Within DFT (PBEsol), CuInW₂O₈ [P2] (remark: doubtful) is found to have a directionally averaged hole effective mass (harmonic mean) of 2.781 mₑ.

ScInN₂ [P4/mmm] (uniaxial [110] strain of +1%) was studied in DFT (PBEsol) (remark: doubtful), where its directionally averaged hole effective mass (harmonic mean) equals 0.585 mₑ.

Within DFT (r2SCAN), Cs₂PbCdBr₆ [P4/mmm] is found to have a directionally averaged hole effective mass (harmonic mean) of 0.229 mₑ.

Experimentally, unstrained ZnS (phase not stated) has a hole mass of 0.58 m_e. Within DFT (PBEsol), 8H-ZnS (+2.4% biaxial strain parallel to (0001), zero out-of-plane strain) is found to have a directionally averaged hole effective mass (harmonic mean) of 0.358 mₑ, an energy difference ΔE with respect to the unstrained lattice of 11.57 meV/atom and a direction-averaged in-plane stress σip (positive for tension) of 4.068 GPa.

Within DFT (PBEsol), SrHfS₃ [P4mm] (remark: doubtful) is found to have a directionally averaged hole effective mass (harmonic mean) of 0.767 mₑ.

Sr₃SeTe₂ [P6̄m2] was studied in PBEsol+D3(BJ), where its directionally averaged hole effective mass (harmonic mean) equals 0.517 mₑ.

antifluorite Mg₂C (uniaxial [001] strain of -2.4%) was studied in DFT-LDA, where its directionally averaged hole effective mass (harmonic mean) equals 0.432 mₑ, its energy difference ΔE with respect to the unstrained lattice equals 7.362 meV/atom and its uniaxial tensile stress (negative in compression) equals -7.607 GPa.

BaSrTi₂O₆ [Pmm2] (uniaxial [100] strain of +2.25%) was studied in DFT (PBE) (remark: doubtful), where its directionally averaged hole effective mass (harmonic mean) equals 1.194 mₑ.